reaction Ru(OH)* → Ru* + OH* on Ru/Si-terminated CsCl-type RuSi(110) by RPBE//rev-vdW-DF2 (remark: this method puts whole depositions too far uphill) -> reaction energy (each species adsorbed separately) 0.37 eV
gaseous TiFCl, name: chlorofluorotitanium by ωB97M-V//ωB97X-D3(BJ) (remark: the singlet is spin-contaminated, so the true gap is probably about twice this) -> electronic energy of the singlet relative to the triplet 0.34 eV
oxidative attack of aqueous ClO⁻ on the Si–Ge bond of the Si(GeH<sub>3</sub>)(OH)<sub>2</sub>–GeH<sub>3</sub> cluster model of SiGe, 3 further explicit waters, etchant at 1 mol/L, multistep oxidation by ωB97M-V/SMD//B3LYP-D4 (remark: this method missed its lab check; the change with temperature is unreliable; ωB97M-V's barriers for Ge and SiGe are far above those from measured etch rates) -> Gibbs energy barrier at 80 °C (largest rise from the reactants or any minimum reached first) 51.4 kJ/mol, log10 of the Eyring rate per bond in s⁻¹ (80 °C, 1 mol/L of etchant) 5.3
[Ce(C<sub>4</sub>H<sub>4</sub>O<sub>6</sub>)(H<sub>2</sub>O)<sub>6</sub>]²⁺(aq), square antiprismatic, singlet, ligand bound by 1 alcohol O and 1 carboxyl O, protonated at alcohol O and carboxyl O; ligand, in any protonation state: L-tartrate by B3LYP-D4/C-PCM with 12 explicit outer waters -> mean bond length from Ce to the ligand's alcohol O 2.100 Å, mean bond length from Ce to the ligand's carboxyl O 2.363 Å, mean bond length from Ce to water 2.506 Å, number of hydrogen bonds donated to the outer waters 11, number of hydrogen bonds accepted from the outer waters 6
isolated system of one neutral nickel atom and one neutral silver atom, lowest electronic state found, head-on collision, by centre-of-mass energy by scalar-relativistic ωB97M-V (remark: not checked against measurements) -> distance of closest approach (at 1 eV) 1.868 Å, distance of closest approach (at 3 eV) 1.758 Å, distance of closest approach (at 10 eV) 1.561 Å, distance of closest approach (at 30 eV) 1.336 Å, distance of closest approach (at 100 eV) 1.070 Å, distance of closest approach (at 300 eV) 0.831 Å
SF<sub>6</sub> adsorbed on α-cristobalite SiO<sub>2</sub>(101) with 2.4 × 10¹⁴ OSiMe3 and 2.4 × 10¹⁴ OH per cm², coverage 0.61 per nm², intact by rev-vdW-DF2//r²SCAN+rVV10 (remark: not checked against measurements; one of several forms of this termination) -> adsorption energy (negative if bound) -0.19 eV
Cl atom transfer from adsorbed SiCl<sub>2</sub>I to the Si-terminated NbSi<sub>2</sub>(10-12) surface, leaving SiClI* by r²SCAN+rVV10//rev-vdW-DF2 (remark: the same calculation in rev-vdW-DF2 missed its lab check) -> activation barrier from the adsorbed reactant 0.35 eV
the gas-phase dissociative electron attachment e⁻ + SnH3(NHMe) → SnH3⁻ + NHMe by PBE0-D3(BJ)//ωB97X-D3(BJ) (remark: not checked against measurements) -> thermochemical threshold energy at 0 K 0.84 eV
reaction MoBr4(g) + 2 H2O(g) → Mo(s) + O2(g) + 4 HBr(g) by ωB97M-V with measured sublimation enthalpies (remark: this method missed its lab check) -> reaction enthalpy at 298 K 4.63 eV
bare, unpassivated (110) RuAl, surface Ru atom (bonded to 6 Al and 4 Ru, and to C of the adsorbate; 0.1 Å above the adsorbate-free surface's top heavy atom) beside intact adsorbed CO, coverage 1.00 per nm² by RPBE ΔSCF on r²SCAN+rVV10 geometries (remark: its lab check passed, but had no case like this) -> core-level Ru 3d5/2 binding-energy shift (relative to the substrate's own line) 0.55 eV
thermal TiSi ALD on Si-terminated TiSi(210) (b < c < a) using a TiI₄/Si₂H₆ pulse sequence, doses: 10 Pa for 2 s then 100 Pa for 10 s, with 5 s purges by a mean-field microkinetic model on r²SCAN+rVV10//rev-vdW-DF2 (worse than guessing on published processes) (remark: this model missed its lab check; some by-products' volatility is assumed; no growth of TiSi; that may be false, as this functional puts deposition too far uphill) -> net Si growth per cycle (400 °C) 0.00 atoms/nm², net Ti growth per cycle (400 °C) 0.00 atoms/nm²
non-crystalline InGaZnO<sub>4</sub>, Zn atom (bonded to 4 O; 3.78 Å from the defect) at interstitial H (charge -1; as H on metal; nearest metals Zn at 1.7 Å, Ga at 1.8 Å, Zn at 2.7 Å, Ga at 2.9 Å and Zn at 3.0 Å) by LAK on r²SCAN geometries (remark: such values missed their lab check; a learned potential made the glass; usually not the lowest form at this charge) -> quadrupole coupling C_Q of ⁶⁷Zn -20.3 MHz
clean (0001) surface of ruthenium, reaction [C2H3O2]* + HfCpCl3 → Cl* + [C2H3O2]Hf(C5H5)Cl2* (HfCpCl3 = trichloro(cyclopentadienyl)hafnium) at a full inhibitor layer of acetic acid (bound by AcOH → C2H3O2* + ½ H2; 7.6 per nm²), less one molecule per cell,, 1.57 nm² cell by optB88-vdW//r²SCAN+rVV10 (remark: not checked against measurements) -> transition-state energy (relative to the separated reactants) 0.36 eV, activation barrier (from the adsorbed state) 0.93 eV, reaction energy (from the separated reactants to the adsorbed products) -1.14 eV
near-interface oxygen vacancy in a-HfO<sub>2</sub>/a-In<sub>3</sub>GaZn<sub>2</sub>O<sub>8</sub>, 0.1 Å into the amorphous HfO2 from interface 1, at a site bonded to 2 Hf + 1 Zn by DFT-HSE06 (remark: one site in one model) -> net spin moment (charge state 0) 0.00 μB, shortest distance across the vacancy, Zn-Hf (charge state 0) 3.06 Å
one Zr atom on free-standing monolayer 1H-MoS2 with one Mo vacancy, where it lands, in a periodic sheet of 80 atoms by r²SCAN+rVV10 -> highest filled level relative to the vacuum (on the atom's side) -6.06 eV, lowest empty level relative to the vacuum (on the atom's side) -5.79 eV
amorphous In-Ga-Zn oxide (In:Ga:Zn = 1:3:2), In atom (neighbours O at 2.09, 2.10, 2.12, 2.20 and 2.33 Å; nearest metal Zn at 2.90 Å; 4.74 Å from the defect) at an O vacancy (charge +1; the missing O was bonded to 2 Ga and 1 Zn; nearest metals Ga at 1.6 Å, Zn at 1.9 Å, Ga at 2.5 Å, Ga at 3.0 Å and In at 3.5 Å) by LAK on r²SCAN geometries (remark: a learned potential made the glass; it may ionize in a larger cell; this form is never the stable one in HSE06) -> net s spin on the atom (in its PAW sphere) 0.011 electrons, net p spin on the atom (in its PAW sphere) 0.004 electrons, net d spin on the atom (in its PAW sphere) 0.001 electrons
F interstitial at the coincidence-site-lattice interface between tetragonal WSi<sub>2</sub>(110) and Ti-terminated TiN(111), one solute atom per 0.71 nm², matched at 4:9 surface cells, rotated by 0.2°, TiN strained by 1.2% and 0.4% by DFT-PBEsol (remark: the same calculation in r2SCAN missed its lab check; an idealized interface, with no sites tried inside the TiN; the conductor would break within itself first) -> Rice-Wang change in the work of separation per solute atom (negative if embrittling) (solute on the TiN fracture surface) -3.87 eV
CoCp2 adsorbed on hydroxylated monoclinic HfO2(-111), with 2.3 terminal OH, 2.3 bridging OH and 2.3 H2O per nm², coverage 0.76 per nm², intact by r²SCAN+rVV10 -> shortest bond from adsorbate C to surface Hf 2.82 Å, largest change in Co-C bond length on adsorption 0.100 Å, largest change in C-C bond length on adsorption 0.028 Å
lanthanum-doped zinc blende GaN, 25 at.% on the cation sublattice, stress-free, one quasi-random Ga36La12N48 cell by HSE06 on r²SCAN+rVV10 geometries (remark: not checked against measurements; sensitive to the k-mesh or electronic state) -> energy relative to the wurtzite phase 78.9 meV per formula unit
TiN(111), with a full layer of O in the places of the next N, and H on one O in three, F atom (bonded to Ti of the surface) of adsorbed atomic F, coverage 1.08 per nm² by r²SCAN ΔSCF on r²SCAN+rVV10 geometries (remark: not checked against measurements; an idealized termination; a bond of the surface opens) -> initial-state part of the F 1s shift (relative to F bonded to H in gaseous HF, after adding the adsorbate-free surface's work function) -0.55 eV
SiCl<sub>4</sub> adsorbed at the bare (110) facet of GaAs, coverage 0.74 per nm², intact by HSE06-D3//r²SCAN+rVV10 (remark: the same calculation in r2SCAN+rVV10 missed its lab check; at best metastable, as a reacted form is lower in r2SCAN+rVV10) -> adsorption energy (negative if bound) -0.67 eV
beta-silicon nitride, Y at the Si position (Y<sub>Si</sub>), net spin 1 μB at charge -2 and 0 μB at charge -3, in a metastable form at charge -2 by HISS (remark: one charge is never the lowest (negative U); this method missed its lab check) -> transition level above valence band (-2/-3) 5.59 eV, transition level below conduction band (-2/-3) 1.03 eV
clean (0001) surface of cobalt, reaction CoCp2 → Co(C5H5)* + C5H5* (CoCp2 = bis(cyclopentadienyl)cobalt) at a full inhibitor layer of aniline (bound by aniline → C6H6N* + ½ H2; 2.0 per nm²), 1.47 nm² cell, gas at 10 Pa by transition-state theory on rev-vdW-DF2//r²SCAN+rVV10 (remark: not checked against measurements; a surface atom is drawn up, over an unknown barrier; an upper limit; from a constrained structure, not a true saddle; its electronic state is in doubt; the true top may be higher; with estimated vibrations) -> log10 of the rate constant of the reaction from the adsorbed state in s⁻¹ (250 °C) -18.7
wurtzite AlN(0001) capacitor with short-circuited Ir(111) electrodes, 8 cation planes thick, fcc Ir strained to fit the film, abrupt single-domain model, at the interface that the polarization points toward by r²SCAN+rVV10 (remark: not checked against measurements) -> distance from the film's outermost cations to the electrode's first plane 2.44 Å, buckling of the electrode's first plane 0.05 Å, Bader charge of the nearer half of the electrode -6.46 e/nm², mean Bader charge of the film's outermost N -2.36 e, greatest height of the film's N beyond its outermost cations -0.61 Å
non-crystalline Ga<sub>2</sub>O<sub>3</sub>, Ga atom (bonded to 4 O; 3.98 Å from the defect) at interstitial H (charge -1; as H on metal; nearest metals Ga at 1.6 Å, Ga at 2.1 Å, Ga at 2.8 Å, Ga at 2.8 Å and Ga at 3.5 Å) by DFT-r2SCAN (remark: such values missed their lab check; a learned potential made the glass; usually not the lowest form at this charge) -> quadrupole coupling C_Q of ⁷¹Ga 11.4 MHz, field-gradient asymmetry η 0.50
non-crystalline In–Ga–Zn oxide with [In]:[Ga]:[Zn] = 3:1:1, O atom (bonded to 1 In, 1 Ga and 2 Zn; 2.60 Å from the defect) at an O vacancy holding two H (charge +2; as one H on metal and a hydroxyl; the missing O was bonded to 2 In and 2 Zn; nearest metals In at 2.0 Å, Zn at 2.2 Å, In at 2.4 Å, Zn at 2.7 Å and Zn at 3.1 Å) by HSE06 on r²SCAN geometries (remark: such values missed their lab check; a learned potential made the glass) -> quadrupole coupling C_Q of ¹⁷O 2.83 MHz
non-crystalline In–Ga–Zn oxide with [In]:[Ga]:[Zn] = 1:4:1, O atom (of those within 4 Å) whose 1s level changes most at an O vacancy holding one H (charge +1) by LAK on r²SCAN geometries (remark: such values missed their lab check; a learned potential made the glass; some sites include a lasting rearrangement of the glass) -> size of the quadrupole coupling C_Q of ¹⁷O (mean over 6 sites) 4.57 MHz, size of the quadrupole coupling C_Q of ¹⁷O (lowest of 6 sites) 3.54 MHz, size of the quadrupole coupling C_Q of ¹⁷O (highest of 6 sites) 5.75 MHz, scatter (1σ) of the size of the quadrupole coupling C_Q of ¹⁷O (over 6 sites) 0.79 MHz
gas-phase dissociation Co(OMe)⁻ → Co + OCH3⁻ by ωB97M-V//ωB97X-D3(BJ) (remark: not checked against measurements) -> dissociation energy at 0 K 2.78 eV
gaseous InH by ωB97X-D3(BJ) -> dipole moment 0.60 D
ZrSiO<sub>4</sub> (zirconium silicate) in I4<sub>1</sub>/amd, As hopping between interstitial positions, path: the lowest for long-range travel along one line, charge -1 by DFT-HSE06 (remark: a rival form or path lies close; not checked against measurements) -> lowest principal value of the saddle's elastic dipole less the ground state's orientation average (positive if it expands the crystal) -1.4 eV, middle principal value of the saddle's elastic dipole less the ground state's orientation average (positive if it expands the crystal) 2.0 eV, highest principal value of the saddle's elastic dipole less the ground state's orientation average (positive if it expands the crystal) 9.3 eV
gaseous Te(SiH3), name: (silyl)tellurium by ωB97M-V//ωB97X-D3(BJ) -> change in the cation's energy on relaxing from the neutral's geometry -0.18 eV, change in the anion's energy on relaxing from the neutral's geometry -0.11 eV
unsupported 6-cation-layer (111) slab cleaved from ferroelectric o-Hf<sub>0.5</sub>Zr<sub>0.5</sub>O<sub>2</sub> (Pca21), polar axis c, Hf and Zr in alternate planes, bare by one-shot HSE06 on r²SCAN+rVV10 orbitals and geometries (remark: this method missed its lab check; the k-mesh can miss a band edge) -> ionisation energy (from the bulk band edge, polarization's positive face) 6.90 eV, ionisation energy (from the bulk band edge, polarization's negative face) 9.20 eV